Calculated properties

[SevenNet-0 (machine-learned potential)] beta-TaNO (P2₁/c, #14), F atom occupying an O lattice site, site fraction 1/8: substitution energy = 0.11 eV